DFT results

Compound, Space group, Case, Functional, Remark, Result
bixbyite dysprosium oxide, -, Au_{i} defect, r2SCAN with HSE06 band edges, a lower state may be missing; the carriers may be the host's own; a charge may not be stable; a further charge may be stable, highest stable charge state 4 e
H adsorbed as a single atom on CoAl(110) with Al/Co termination and 5.5 AlCl units per nm² preadsorbed, -, supercell area of 0.91 nm², rev-vdW-DF2, -, adsorbate net charge from Bader charge analysis -0.41 e; Δφ on adsorption -0.06 eV; largest harmonic frequency of the adsorbed species 1145 1/cm
NH2O⁻-induced Si–H bond rupture in Si(SiH3)(OH)2-H (a molecular model of silicon) in aqueous media, -, "3 added explicit waters, c(etchant) = 1 mol/L, along the associative path", ωB97M-V/SMD//B3LYP-D4, this method missed its lab check; a lower path may exist, ΔE‡_elec(gas) contribution to ΔG‡ (25 °C) 65.0 kJ/mol; implicit solvation contribution to the free energy barrier at 25 °C 5.6 kJ/mol; ΔZPE term of the free-energy barrier ΔG‡ at 25 °C -11.8 kJ/mol; thermal enthalpy component of the free energy barrier at 25 °C -3.8 kJ/mol; activation entropy term −TΔS‡ at 25 °C 10.3 kJ/mol
H-covered AlN(0001), -, "reaction AlCH3(g) + H* → AlH(CH3)* (insertion in a surface bond) at a surface Al atom, H on three top atoms in four, 1.00 nm² cell", r2SCAN+rVV10, not checked against measurements, "surface reaction barrier from the adsorbed reactant, E_act 1.44 eV; transition-state energy relative to the separated reactants -1.88 eV; backward reaction barrier 1.12 eV"
otherwise H-passivated Ge(110) surface, -, "reaction GeH3SiH3(g) → GeH3* + SiH3* (dissociative adsorption) at two bonded surface atoms (bare Ge and bare Ge), 1.36 nm² supercell", r2SCAN+rVV10, this method missed its lab check on barriers; a lower path may exist, "surface reaction barrier from the adsorbed reactant, E_act 0.58 eV; transition-state energy relative to the separated reactants 0.14 eV; overall kinetic barrier (largest cumulative energy climb between any state and a later one) 0.58 eV"
H loss from SiH3N(CH3)2* to give SiH2N(CH3)2* and H* on the Si-terminated (110) facet of Mo3Si already carrying 14.8 F adatoms per nm², -, supercell area of 1.35 nm², harmonic transition-state theory on RPBE//rev-vdW-DF2, "the surface itself rearranges; the layer rearranges into a lower form than its reference; an adsorbed state may be short-lived; it may split as it lands; counts from the reactant's rearranged layer; the top may be too high, as its layer is in a higher form than the reactant's; may include a further rebuilding of the surface; the saddle is mainly another motion than the bond's breaking; may be too fast, as any rise to the separated fragments isn't counted; the reactant is unbound in this method, so this means little", "log10(k1/s⁻¹), forward step, T = 200 °C -0.4; log10(k1/s⁻¹), forward step, T = 300 °C 1.8; log10(k1/s⁻¹), forward step, T = 400 °C 3.4"
amorphous In-Ga oxide (In:Ga = 1:1), -, "O atom (bonded to 1 In and 2 Ga; to 2 In and 2 Ga without the defect; 3.07 Å from the defect) at interstitial H (charge -1; as H on metal; nearest metals Ga at 1.5 Å, In at 2.3 Å, Ga at 3.2 Å, In at 3.3 Å and Ga at 3.3 Å)", r2SCAN meta-GGA, such values missed their lab check; a learned potential made the glass; usually not the lowest form at this charge, ¹⁷O quadrupolar coupling constant C_Q 3.18 MHz; asymmetry parameter η of the electric field gradient tensor 0.29
the reaction Al(CH3CH(CH2)CH3)2(EtCp)* → Al(CH3CH(CH2)CH3)2* + (EtCp)* on Al-terminated Ni2Al3(10-11), -, -, r2SCAN+rVV10//rev-vdW-DF2, "the same calculation in rev-vdW-DF2 missed its lab check; an adsorbate's ring lies on the surface, and has nearly left its metal", "ETS − EIS, with the adsorbed reactant as initial state 0.22 eV"
Al4Sb3As, P-43m, "Co_{i} defect, ordered alloy", DD-RSH-CAM, "a lower state may be missing; spin-orbit coupling matters here, and is left out; a less sure level; may be too deep; less sure for a partly filled d or f shell; this method missed its lab check", trap level Et − Ev (1+/0) 1.39 eV; trap depth Ec − Et (1+/0) 0.08 eV
amorphous ternary oxide containing indium and gallium in a mole ratio of 1 to 2, -, "O atom (bonded to 2 In and 2 Ga at 1.84 to 2.32 Å), melt-quench model no. 3, without defects", LAK on r2SCAN geometries, such values missed their lab check; a learned potential made the glass, ¹⁷O quadrupolar coupling constant C_Q 1.61 MHz
amorphous In-Zn oxide (In:Zn = 1:3), -, "Zn atom (bonded to 4 O; 2.84 Å from the defect) at an O vacancy with one H 2.5 Å away (charge -1; as H on metal; the missing O was bonded to 1 In and 3 Zn; the metals nearest to the vacant site are Zn at 1.5 Å, Zn at 1.7 Å, In at 2.1 Å, Zn at 2.1 Å and Zn at 3.1 Å)", r2SCAN meta-GGA, "such values missed their lab check; a learned potential made the glass; it may ionize in a larger cell; metals trap two of the electrons, and in HSE06 such forms are almost never as stable as charge +1; the sign means little, as η is near 1", C_Q(⁶⁷Zn) 17.9 MHz; asymmetry parameter η of the electric field gradient tensor 0.93
initially clean Al(111) with 14.5 F atoms added per nm², -, "recoil ejection of AlF from the surface, AlF kicked as a whole normal to and out of the surface, 1 Al-Al and 4 Al-F bonds to the surface, Al lying 1.46 Å below the top atom, 0.83 nm² lateral cell, 0 K", r2SCAN+rVV10 on r2SCAN geometries, the same calculation in r2SCAN missed its lab check on differences between elements' cohesive energies, unrelaxed removal energy of neutral AlF (all atoms fixed) 8.31 eV
amorphous Ga-Zn oxide (Ga:Zn = 5:1), -, "Zn atom (bonded to 5 O at 1.91 to 2.39 Å), defect-free, quenched sample 7", r2SCAN with semicore states, "such values missed their lab check; a learned potential made the glass; the sign means little, as η is near 1", C_Q(⁶⁷Zn) -25.6 MHz
TiSi2, Fddd, "randomly placed Rh atoms on Ti sites, 11.9 per 100 lattice sites, or 36% of the Ti sites, atoms at rest, averaged over directions", r2SCAN + Kubo-Greenwood on PBEsol geometries, -, residual resistivity ρ0 263 micro-ohm cm; specific residual resistivity of the defects ρ0/c 22 μΩ cm per % of sites
"Si vacancy near the Si/Si0.75Ge0.25(001) interface, with the Si pseudomorphic", -, "site with 4 bonded Si neighbours, 7.4 Å into Si from interface 1", HSE06 hybrid DFT, one site in one model, "total spin moment in charge state +1 1 Bohr magnetons; R_min(Si-Si) across the vacancy (charge +1) 3.73 Å; Hirshfeld spin population of the most spin-polarized atom, Si, charge state +1 0.39 Bohr magnetons"
amorphous SiO2 with 1.4 free OH per nm², -, "etch step (*O)3Si(OH) + H2O(g) → (*O)2Si(OH)2 + *OH (H2O breaking the Si-O back bond, with a neighbouring group of the surface as the proton's relay), at the Si that starts bonded to O at 1.62, O at 1.64, O at 1.64 and O at 1.66 Å, whose 1.64 Å bond breaks, 1.45 nm² cell", RPBE//r2SCAN+rVV10, "not checked against measurements; one patch of a glass that a learned potential made; one site of one small amorphous model; the surface is metastable, as it has a lower form", pre-reaction adsorption energy (negative = favorable) -0.56 eV; ΔEr for the best of the sites examined (separated reactants to product) -1.23 eV